1. Fe3Ni2 (space group P4/mmm), +1% biaxial strain in the (001) plane: PET-OMat-S (machine-learned potential) ΔE vs. the undeformed cell 1.443 meV per atom, ⟨σ_∥⟩ (tension positive) 1.992 GPa
2. CuS (space group P4_2/mmc, tetragonal), +3% axial strain along [110] at fixed cross-section: MACE-MPA-0 (machine-learned potential) ΔE vs. the undeformed cell 3.407 meV per atom, uniaxial stress (+ tensile, − compressive) 1.985 GPa
3. Pb2ZrTiO6 (space group Pmm2, orthorhombic), +1.2% (010) biaxial strain: PET-MAD-S 1.6 (machine-learned potential) ΔE vs. the undeformed cell 2.283 meV per atom, ⟨σ_∥⟩ (tension positive) 2.133 GPa
4. Cd2PI (space group R3m, rhombohedral), +1% uniaxial strain parallel to [1-100]: DFT (PBEsol) ΔE vs. the undeformed cell 0.401 meV per atom, uniaxial stress (+ tensile, − compressive) 0.487 GPa
5. Co3Ni2Si10 (space group Immm, orthorhombic), -1% (100) biaxial strain: GFN1-xTB (tight binding) ΔE vs. the undeformed cell 1.623 meV per atom, ⟨σ_∥⟩ (tension positive) -1.875 GPa
6. LaCo2As2 (space group I4/mmm), +3% biaxial strain in the (001) plane, other dimensions held: DFT (PBEsol) (remark: doubtful) ΔE vs. the undeformed cell 25.93 meV per atom
7. VNiSi (space group F-43m), +3% biaxial strain in the (111) plane: MACE-MPA-0 (machine-learned potential) ΔE vs. the undeformed cell 20.63 meV per atom, ⟨σ_∥⟩ (tension positive) 7.711 GPa
8. YScInN3 (space group I4mm, tetragonal), +1.5% (110) biaxial strain: PET-OMat-S (machine-learned potential) ΔE vs. the undeformed cell 4.948 meV per atom, ⟨σ_∥⟩ (tension positive) 3.862 GPa
9. ZnGeN2 (space group R-3m), +1.5% biaxial strain in the (10-10) plane, other dimensions held: PET-OMAD-S (machine-learned potential) ΔE vs. the undeformed cell 6.717 meV per atom, ⟨σ_∥⟩ (tension positive) 7.259 GPa
10. CaMgNH (space group I41md), -1.5% biaxial strain in the (100) plane: DFT (PBE) ΔE vs. the undeformed cell 2.927 meV per atom, ⟨σ_∥⟩ (tension positive) -2.361 GPa
11. fresnoite (Ba2TiSi2O8), (100) in-plane biaxial strain of -2.25%, no out-of-plane cell relaxation: PET-MAD-S 1.6 (machine-learned potential) ΔE vs. the undeformed cell 9.254 meV per atom, ⟨σ_∥⟩ (tension positive) -4.726 GPa
12. TaTi2C3 (space group Immm, orthorhombic), shear strain of +6.75% between the [001] and [100] directions: MACE-MPA-0 (machine-learned potential) ΔE vs. the undeformed cell 38.44 meV per atom, σ_shear 17.57 GPa
13. In4P3N (space group P-43m, cubic), -0.8% (001) biaxial strain: GFN1-xTB (tight binding) ΔE vs. the undeformed cell 0.773 meV per atom, ⟨σ_∥⟩ (tension positive) -0.649 GPa
14. TiV2NbSi8 (space group Pmm2, orthorhombic), (001) in-plane biaxial strain of +2%, no out-of-plane cell relaxation: DFT (r2SCAN) (remark: doubtful) ΔE vs. the undeformed cell 13.78 meV per atom
15. Bi2SbSe3 (space group P3m1, trigonal), +2% (0001) biaxial strain: PBE+D3(BJ) ΔE vs. the undeformed cell 5.481 meV per atom, ⟨σ_∥⟩ (tension positive) 1.535 GPa
16. MoCo2 (space group Fd-3m, cubic), +1.2% (001) biaxial strain: PET-OMat-S (machine-learned potential) ΔE vs. the undeformed cell 4.172 meV per atom, ⟨σ_∥⟩ (tension positive) 4.532 GPa